Task: estimate the HSE06-D3(BJ)//r2SCAN+rVV10 result for tetrakis(dimethylamido)hafnium adsorbed on a full inhibitor layer of (3-aminopropyl)triethoxysilane (bound by APTES + H* → SiC7H18NO2* + C2H6O; 1.4 per nm²) on amorphous SiO₂ with 4.1 OH/nm² (slab cell with a surface area of 1.45 nm²) (remark: not checked against measurements; one patch of a glass that a learned potential made; the slab has a lower form).
Answer: molecular adsorption energy (negative if bound) -0.72 eV